{"compound": "CoTi2Se4", "space_group": "C2/m, monoclinic", "method": "r²SCAN", "formation energy from the elements [eV per atom]": -1.09}
{"compound": "Y2Zr3Si4", "space_group": "P21/c, monoclinic", "system": "(11-3) facet", "method": "r²SCAN+rVV10", "workfunction [eV]": 3.56}
{"compound": "Ca4Al2Si2O11", "space_group": "C2, monoclinic", "method": "HSE06", "computed smallest direct band-gap energy E_g,dir [eV]": 6.57}
{"compound": "LaPdO3", "space_group": "Pnma, orthorhombic", "method": "r²SCAN", "formation energy from the elements [eV per atom]": -2.15}